AgGaP2Se6 [Pbca] / r2SCAN+rVV10 / average atomic basin volume of silver from Bader analysis: 21.2 Å³ / average atomic basin volume of gallium from Bader analysis: 14.2 Å³ / average atomic basin volume of phosphorus from Bader analysis: 15.0 Å³ / average atomic basin volume of selenium from Bader analysis: 31.9 Å³
BaBS3 [P1] / r2SCAN+rVV10 / bulk modulus: 20 GPa